First-principles data

bare NiSi(010), in the setting Pnma, whose b is the shortest axis versus amorphous SiO2 with 4.1 OH per nm², initial uptake of MoCl5 with no inhibitor, precursor partial pressure 10 Pa
functional: transition-state theory on optB88-vdW//r2SCAN+rVV10 (no better than guessing on published processes)
remark: r2SCAN+rVV10 missed its lab check on sticking probabilities; first steps on ideal surfaces, not a film's selectivity; one patch of a glass that a learned potential made; the slab has a lower form; this approach missed its lab check on selectivity; uptake on NiSi(010) may be too high; uptake on SiO2 may be too low
log10 of the uptake rate on NiSi(010) over that on SiO2 (250 °C): 0.0
log10 of the uptake rate on NiSi(010) over that on SiO2 (400 °C): 0.4
log10 of the uptake rate on NiSi(010) over that on SiO2 (550 °C): 1.0